DFT results

According to r2SCAN, a free-standing 0.78 nm diameter [100] nanowire of TaP (I41md) (10 atoms per repeat, as Ta5P5) (remark: this method missed its lab check on elements' work functions) has a Φ of 4.20 eV.
At the r2SCAN-D4//PBE0-D3(BJ) level, the gas-phase reaction MoO2Cl2 + H2O → MoO2Cl(OH) + HCl (remark: not checked against measurements; the barrier from the reactants' complex may be much higher) shows a single-step enthalpy of the transition state relative to separated reactants at 298 K of 38.8 kJ mol⁻¹.
According to RPBE//rev-vdW-DF2, the splitting of SiClOCH3* into CH3O* and SiCl* on the NbSi2(10-12) surface with silicon as the outermost layer (remark: the barrier may be too low, as DFT didn't follow the whole path) has a barrier height from the adsorbed reactant to the transition state of 0.20 eV.
At the rev-vdW-DF2 level, incoming O atom adsorbed on Ir(111) with 13.6 F per nm² already on the surface (slab area 1.03 × 10⁻¹⁴ cm² per cell) (remark: this method missed its lab check on clean surfaces) shows a reaction energy of formation from gaseous H2O and gaseous H2 of 1.38 eV and a change in adsorbate binding energy from the clean surface (positive = weakened, negative = strengthened) of 0.94 eV.
According to ωB97M-V//ωB97X-D3(BJ), the gas-phase ion-pair formation e⁻ + AlBr3(C2H4) → AlBr2(C2H4)⁺ + Br⁻ + e⁻ (remark: not checked against measurements) has a thermochemical onset at 0 K of 7.43 eV.
At the ωB97M-V//ωB97X-D3(BJ) level, ion-pair production in the gas phase (e + ClF2 → ClF⁺ + F⁻ + e) (remark: not checked against measurements) shows a thermochemical onset at 0 K of 9.91 eV.
According to optB88-vdW//rev-vdW-DF2, the reaction Ni(iPr-dad)* → Ni* + iPr-dad* on Ni-terminated δ-Ni2Si(100) (axes b < a < c) (iPr-dad: 1,4-diisopropyl-1,4-diazabutadiene) (remark: the same calculation in rev-vdW-DF2 missed its lab check; an earlier saddle may be higher) has a barrier height from the adsorbed reactant to the transition state of 0.36 eV.
According to r2SCAN (VASP), Ta on Ru's site at the intrinsic stacking fault on (111) in Ru (Fm-3m) (remark: this method missed its lab check) has a change in fault energy per 1% of sites, estimated for a dilute random solid solution of 3.7 mJ/m².
At the a mean-field microkinetic model on r2SCAN+rVV10//rev-vdW-DF2 (worse than guessing on published processes) level, thermal ALD of NiAl on Al/Ni-terminated NiAl(110) from Ni(CH2CHCH2)Cp, then Al(CH3)2Cl, then H2 (doses: 10 Pa for 2 s then 100 Pa for 10 s then 100 Pa for 10 s, with 5 s purges) (remark: this model missed its lab check; the model has no sink for the precursor's carbon, so any that stays limits growth; self-limited growth, off the film's composition, with solid C favoured) shows a net growth per cycle of aluminum at a deposition temperature of 300 °C of 2.7 atoms/nm², a net growth per cycle of nickel at a deposition temperature of 300 °C of 0.44 atoms/nm², a net growth per cycle of aluminum at a deposition temperature of 400 °C of 13 atoms/nm² and a net growth per cycle of nickel at a deposition temperature of 400 °C of 0.70 atoms/nm².
According to PBEsol, In-substituted wurtzite Ga0.75Sc0.25N (16.7% cation-site substitution) (stress-free, one Ga28Sc12In8N48 SQS, homogeneous ferroelectric reversal along the path through the layered-hexagonal nonpolar reference) (remark: the same calculation in r2SCAN+rVV10 missed its lab check; real films switch at far lower fields) has a theoretical intrinsic coercivity from the steepest slope of the polarization-reversal path, forward of 21.4 MV/cm and an intrinsic coercive field from max. dE/dP along the path, backward switching of 22.0 MV/cm.
According to r2SCAN+rVV10, RP-phase Sr2HfO4 (unstressed P42/ncm structure) (remark: not checked against measurements) has an average bond length at the Sr sites of 2.627 Å, a minimum first-shell bond length R_min of Sr of 2.404 Å, an effective coordination number (ECN) of strontium of 6.6, a maximum displacement d_max of Sr from its ideal site of 0.13 Å, an average bond length at the Hf sites of 2.071 Å and a minimum first-shell bond length R_min of Hf of 2.051 Å.
According to r2SCAN+rVV10, centrosymmetric orthorhombic (Pbcn) HfO2 with Sc dopants on 3.12% and Ta dopants on 3.12% of the metal sites (fully relaxed Hf30ScTaO64 supercell, one special quasi-random structure) has a cell volume normalized per cation site of 36.33 Å³.
According to r2SCAN, the complex formed by a carbon atom occupying an oxygen lattice site and a nitrogen atom occupying an oxygen lattice site in alpha-alumina (charge +3, C1 symmetry, local vibrational mode: the 2nd highest of 2, shared by the defect's C and N) (remark: may lie within the host's longitudinal optical band) has a kinetic energy distribution (KED) fraction for the C atom in the defect of 0.34, a kinetic energy distribution (KED) fraction for the N atom in the defect of 0.30, a normalized kinetic energy distribution (KED) weight in the mode for a neighboring O atom 1.47 Å away from the defect's C of 0.11, a normalized kinetic energy distribution (KED) weight in the mode for a neighboring Al atom 1.93 Å away from the defect's N of 0.02 and a tilt of the defect C atom's oscillation direction away from the c-axis of 38 deg.
According to r2SCAN+rVV10, InI3 adsorbate on the clean (111) surface of copper (coverage 1.14 × 10¹⁴ cm⁻², molecular state) (remark: partly dissociated, with a bond stretched by over 18%; at best metastable, as a reacted form is lower in r2SCAN+rVV10) has a total Bader charge summed over the adsorbate atoms, net of nuclear charge of -0.65 e and a change in surface work function due to the adsorbate of -0.95 eV.
At the rev-vdW-DF2//r2SCAN+rVV10 level, the ligand transfer F* + Si(CH3)4 → CH3* + SiF(CH3)3, which hands CH3 to a top Zr atom (originally bonded to 5 F and 3 O) on F-terminated m-ZrO2(-111) (18.0 F nm⁻²) (periodic surface cell, 1.33 nm² in area) (remark: r2SCAN+rVV10 missed its lab check on barriers; a higher saddle may lie on the way; a lower path may exist; other bonds change too; the product has a lower form; the starting site has a lower form; the surface is metastable, as it has a lower form) shows an overall activation barrier including product desorption (maximum energy increase from any state to a subsequent one) of 1.65 eV.
At the rev-vdW-DF2//r2SCAN+rVV10 level, the reaction GaCH3(g) + H* → GaH(CH3)* (insertion in a surface bond) at a surface Ge atom next to Si on Si(001)-(2×1):H (simulation box cross-sectional area: 2.36 nm2) (remark: not checked against measurements) shows a reactant adsorption energy (negative if bound) of -0.60 eV and a reaction energy ΔEr with respect to the isolated reactants of -1.22 eV.